B3LYP-D4/C-PCM gives the intermediate in the aqueous oxidation of the Si-Si bond of Si(AsH2)(SiH3)(OH)-SiH3 (a cluster model of silicon with arsenic) by H2O2 (3 further explicit waters, etchant at 1 mol/L, multistep oxidation; at this point: adduct) a Si–Si_LG distance (LG: leaving group) of 2.359 angstrom.
B3LYP-D4/C-PCM predicts that the first transition state in the aqueous oxidation of the Si-Si bond of Si(SiH3)(PH2)(OH)-SiH3 (a cluster model of silicon with phosphorus) by H2O2 (3 further explicit waters, etchant at 1 mol/L, multistep oxidation; at this point: Si-O forms and 2 H transfers) has a Si–Si_LG distance (LG: leaving group) of 2.367 angstrom, an unsigned wavenumber of the imaginary mode of 191 cm⁻¹, a Si-O distance (forming bond) of 1.983 angstrom and an angle of the bond being formed to the leaving-group bond of 85 degrees.
B3LYP-D4/C-PCM gives the second intermediate in the aqueous cleavage of the Si-Si bond of SiH(OSiH3)2-SiH3 (a cluster model of silicon's native oxide) by HF2⁻ (3 further explicit waters, etchant at 1 mol/L, associative path; at this point: with the bond broken and a new group on the center) a Si–Si_LG distance (LG: leaving group) of 3.990 angstrom, a d(Si–F) of the new bond of 1.619 angstrom and a bond angle between the newly attached and departing groups of 89 degrees.
B3LYP-D4/C-PCM gives the fourth transition state in the aqueous cleavage of the Si-Si bond of Si(NH2)3-SiH3 (a cluster model of silicon-rich nitride) by HF (3 further explicit waters, etchant at 1 mol/L, associative path; at this point: Si-F forms) a Si–Si_LG distance (LG: leaving group) of 2.360 angstrom, an unsigned wavenumber of the imaginary mode of 98 cm⁻¹, a Si-F distance (forming bond) of 2.373 angstrom and an angle of the bond being formed to the leaving-group bond of 74 degrees.
B3LYP-D4/C-PCM predicts that the second intermediate in the aqueous cleavage of the Si-Si bond of SiH3-SiH3 (a cluster model of silicon) by OH⁻ (3 further explicit waters, etchant at 1 mol/L, associative path; at this point: with the bond broken and a new group on the center) has a Si–Si_LG distance (LG: leaving group) of 4.169 angstrom, a d(Si–O) of the new bond of 1.660 angstrom and a bond angle between the newly attached and departing groups of 44 degrees.
ωB97X-D3(BJ) gives the transition state for the oxidative addition reaction Pt(CH3)2(CO) + Si2H6 → Pt(SiH3)2(CH3)2(CO) in the gas phase (singlet reaction channel) a breaking-bond distance r(Si–Si) of 2.40 angstrom, a Mayer bond order of the breaking Si-Si bond of 0.84, a Pt-Si distance (shorter forming bond) of 2.54 Å, a Pt-Si Mayer bond order (shorter forming bond) of 0.27, a Pt-Si distance (longer forming bond) of 2.61 Å and a Pt-Si Mayer bond order (longer forming bond) of 0.36.
B3LYP-D4/C-PCM predicts that the second transition state in the aqueous oxidation of the Si-Si bond of SiF-Si at a corner of a ten-atom cage cut from silicon and capped with H, as on a (111) face (a cluster model of silicon) by peracetic acid (3 further explicit waters, etchant at 1 mol/L, multistep oxidation; at this point: Si-O forms, Si-Si breaks, O-O breaks and H transfer) has a Si–Si_LG distance (LG: leaving group) of 2.436 angstrom and an unsigned wavenumber of the imaginary mode of 454 cm⁻¹.
B3LYP-D4/C-PCM predicts that the first transition state in the aqueous cleavage of the Si-Si bond of SiH-Si at a corner of a ten-atom cage cut from silicon and capped with H, as on a (111) face (a cluster model of silicon) by water (3 further explicit waters, in pure water, associative path; at this point: Si-O forms and 2 H transfers) has a Si–Si_LG distance (LG: leaving group) of 2.348 angstrom, an unsigned wavenumber of the imaginary mode of 394 cm⁻¹, a Si-O distance (forming bond) of 1.886 angstrom and an angle of the bond being formed to the leaving-group bond of 92 degrees.
B3LYP-D4/C-PCM gives the first transition state in the aqueous oxidation of the Si-Si bond of SiH2(OH)-SiH3 (a cluster model of silicon) by peracetic acid (3 further explicit waters, etchant at 1 mol/L, multistep oxidation; at this point: Si-O forms and 2 H transfers) a Si–Si_LG distance (LG: leaving group) of 2.353 angstrom, an unsigned wavenumber of the imaginary mode of 548 cm⁻¹, a Si-O distance (forming bond) of 1.987 angstrom and an angle of the bond being formed to the leaving-group bond of 92 degrees.
ωB97X-D3(BJ) gives the transition state of the gas-phase oxidative addition CuCp + Si2H6 → Cu(SiH3)2Cp (singlet reaction channel) a breaking-bond distance r(Si–Si) of 2.41 angstrom, a Mayer bond order of the breaking Si-Si bond of 0.74, a Cu-Si distance (shorter forming bond) of 2.31 Å, a Cu-Si Mayer bond order (shorter forming bond) of 0.52, a Cu-Si distance (longer forming bond) of 2.47 Å and a Cu-Si Mayer bond order (longer forming bond) of 0.34.
B3LYP-D4/C-PCM gives the intermediate in the aqueous oxidation of the Si-Si bond of Si(OSiH3)2(SiH3)-SiH3 (a cluster model of silicon under its native oxide) by HO2⁻ (3 further explicit waters, etchant at 1 mol/L, multistep oxidation; at this point: adduct) a Si–Si_LG distance (LG: leaving group) of 2.363 angstrom.
B3LYP-D4/C-PCM predicts that the first transition state in the aqueous oxidation of the Si-Si bond of SiF-Si across the dimer of a nine-atom cage cut from Si(100) and capped with H (a cluster model of silicon) by H2O2 (3 further explicit waters, etchant at 1 mol/L, multistep oxidation; at this point: Si-O forms and H transfer) has a Si–Si_LG distance (LG: leaving group) of 2.394 angstrom, an unsigned wavenumber of the imaginary mode of 499 cm⁻¹, a Si-O distance (forming bond) of 2.025 angstrom and an angle of the bond being formed to the leaving-group bond of 83 degrees.